formula; space group; system; functional; result
InGa3AlAs5; Imm2; Imm2 order with 20% unlike pairs; PBEsol; calculated band gap Eg 0.41 eV
lithium metaarsenate (LiAsO₃); R3̄c, No. 167; (0001) in-plane biaxial strain of +1.5%, no out-of-plane cell relaxation; GLLB-SC; calculated lowest direct band-gap energy E_dir 4.989 eV
SrPbTiSnO6; P4/nmm; -; MACE-MPA-0 (machine-learned potential); mean atomic volume 13.1 Å³/atom
Ge2 Si4 W3; C2/m, No. 12; -; PBEsol; "shortest Si–X distance (X in the first shell) 2.582 Å; longest Si bond length in the first coordination shell 2.686 Å"